the gas-phase dissociation Zr(NMe2)(OH) → Zr(NMe2) + OH was studied in ωB97M-V//ωB97X-D3(BJ) (remark: not checked against measurements; a ground state's spin is unsure; spin-contaminated), where its bond dissociation energy at 0 K equals 5.43 eV.
Within ωB97M-V//ωB97X-D3(BJ), the gas-phase dissociation CHFBr → CFBr + H (remark: not checked against measurements) is found to have a bond dissociation energy at 0 K of 3.20 eV.